First-principles data

Formula, Case, Functional, Pb–C separation [Å]
gaseous PbMe⁻, "triplet, anion of: methyllead", ωB97X-D3(BJ), 2.347